Computed values

MgScGa(100) (Pnma), 13.0 Å thick layer | DFT-PBEsol | N(E) within ~0.2 eV of EF 0.597 states/eV per atom
CoPt₆Ni₅ (P4/mmm), neutral vacancy on the nickel sublattice (site 3 of 3), periodic cell with 48 atoms | DFT-PBEsol | N(E) within ~0.4 eV of EF 1.434 states/eV per atom | spin polarization around the Fermi energy -39.58 % | net spin magnetic moment per cell 29.76 Bohr magnetons | highest spin magnetic moment among all atomic sites 1.988 Bohr magnetons
In₅GaTe₄Se₂ (P3m1), neutral vacancy on the selenium sublattice (next to 6 In), periodic cell with 36 atoms | DFT-r2SCAN | N(E) within ~0.4 eV of EF 0.313 states/eV per atom
RhAlCl₆, nickel dopant on a rhodium site in a sheet, 1/4 substitution | GAM | net spin magnetic moment per cell 1 Bohr magnetons | highest spin magnetic moment among all atomic sites 0.995 Bohr magnetons